Simulation summary

| Crystal | Symmetry | System | Functional | Remark | Result |
|---|---|---|---|---|---|
| CuAuS4Cl2 | C2 | - | SevenNet-0+D3(BJ) (machine-learned potential) | - | energy of formation -0.25 eV per atom |
| Cd₂PtAg | P4/mmm, tetragonal | - | r2SCAN+SOC | doubtful | mean Fermi velocity 8.950 10⁵ m/s |
| LaAsO4 | I41/amd | - | GGA-PBEsol | - | volume 14.9 Å³ per atom |
| AgRhGeS₄ | Imma, orthorhombic | - | r2SCAN+rVV10+SOC | doubtful: it includes the strain energy of another functional's geometry | energy of formation -0.55 eV per atom |
| Al₂BiSe | R3̄m, rhombohedral | - | PET-MAD-S 1.6 (machine-learned potential) | - | elastic constant C44 34.65 GPa; Poisson's ratio (Hill average) 0.316; longitudinal speed of sound in a polycrystal 4.026 km/s; transverse speed of sound in a polycrystal 2.087 km/s; elastic Debye temperature 245.2 K |
| SrCuSi | P6̄m2, hexagonal | - | HISS+SOC | - | volume 22.8 Å³ per atom |
| Lu₃AgO₆ | P2/m, monoclinic | - | r²SCAN | - | density 9.415 g/cm³; mean distance to the nearest neighbour 2.080 Å; lattice constant a 3.525 Å; lattice constant b 5.439 Å; lattice constant c 6.858 Å; β of the conventional cell 102.2 ° |
| BaCdOSe | P6₃mc, hexagonal | - | r2SCAN+D4 | without LO-TO splitting | top optical phonon 515 cm⁻¹ |
| CsRbNaAlH₆ | F4̄3m, cubic | ε_biax = +1% in the (001) plane | r²SCAN | without LO-TO splitting | top optical phonon 1459 cm⁻¹ |
| SrMgAsBr | P4/nmm, tetragonal | - | optB88-vdW | - | hole mass (harmonic mean over directions) 1.117 m_e |
| Cs₂MgI₂Br₂ | I4/mmm, tetragonal | - | r2SCAN+D3(BJ)-ATM | - | mean electronic relative permittivity 3.105; long-wavelength refractive index (mean over directions) 1.762; birefringence (extraordinary less ordinary index) 0.007 |
| WMoN | P4/nmm, tetragonal | - | SG4 | - | density of states within about 0.2 eV of the Fermi level 0.406 states/eV per atom |
| Hf3NbC2N2 | Pmm2 | - | r²SCAN | - | density 11.97 g/cm³; mean distance to the nearest neighbour 2.245 Å; lattice constant a 3.230 Å; lattice constant b 4.514 Å; lattice constant c 6.472 Å; mean distance from the Nb site to its 6 nearest neighbours 2.294 Å |
| Ag2SCl6 | C2/m | - | r2SCAN+rVV10 | - | mean electron mass 0.81 electron masses |
| Ca₂N₂S | C2/c, monoclinic | - | r²SCAN | - | lowest optical phonon at the zone centre (negative if imaginary) 92.53 cm⁻¹ |
| ordered Cd₀.₂₅Zn₀.₇₅S | P4̄m2, tetragonal | - | r2SCAN+D4 | without LO-TO splitting | top optical phonon 333 cm⁻¹ |
| Zn₆SeTe₅ | P3m1, trigonal | - | PET-OMat-S (machine-learned potential) | - | bulk modulus 44 GPa |
| HfSnO₄ | C2/m, monoclinic | - | rVV10 | - | volume 14.0 Å³ per atom |
| CrIr3 | Pm-3m | +1.5% biaxial strain in the (110) plane, other dimensions held | LAK | - | net moment 0.33 μB per atom |
| Ge₃S₅Se | Cm, monoclinic | - | HSE06+D3(BJ) | - | computed band gap 0.94 eV |
| AlB₂N₃ | P3m1, trigonal | - | PET-OMAD-S (machine-learned potential) | - | volume 7.4 Å³ per atom |
| ZrAuCu₄ | F4̄3m, cubic | - | HSE06 | - | volume 14.1 Å³ per atom |
| NaTlCdSe₂ | C2/m, monoclinic | - | r²SCAN | - | hole mass (harmonic mean over directions) 0.466 m_e; shear modulus (Hill average) 11.25 GPa; Young's modulus (Hill average) 29.38 GPa; Poisson's ratio (Hill average) 0.306; longitudinal speed of sound in a polycrystal 2.646 km/s |
| MgHgZnSSe₂ | Cc, monoclinic | - | GGA-PBEsol | doubtful | mean electronic relative permittivity 7.279; long-wavelength refractive index (mean over directions) 2.698 |